Simulation summary

gaseous SiCl3(OSiMe3), name: trichloro(trimethylsiloxy)silane by binary-encounter-Bethe (BEB) theory on G0W0 levels//ωB97X-D3(BJ) (remark: not checked against measurements) => electron-impact ionization rate coefficient (Maxwellian electrons, kT = 2 eV) 3.7e-16 m³/s, electron-impact ionization rate coefficient (Maxwellian electrons, kT = 3 eV) 3.9e-15 m³/s, electron-impact ionization rate coefficient (Maxwellian electrons, kT = 5 eV) 3e-14 m³/s, electron-impact ionization rate coefficient (Maxwellian electrons, kT = 10 eV) 1.7e-13 m³/s
gaseous SiClBr2I, name: dibromochloroiodosilane by binary-encounter-Bethe (BEB) theory on G0W0 levels//ωB97X-D3(BJ) (remark: not checked against measurements) => electron-impact ionization rate coefficient (Maxwellian electrons, kT = 2 eV) 5.9e-16 m³/s, electron-impact ionization rate coefficient (Maxwellian electrons, kT = 3 eV) 5e-15 m³/s, electron-impact ionization rate coefficient (Maxwellian electrons, kT = 5 eV) 3.2e-14 m³/s, electron-impact ionization rate coefficient (Maxwellian electrons, kT = 10 eV) 1.6e-13 m³/s